Simulation summary

| Formula | Space group | Theory | Volume [Å³/atom] |
|---|---|---|---|
| Co3NiCu10 | C2 | DFT (PBEsol) | 11.0 |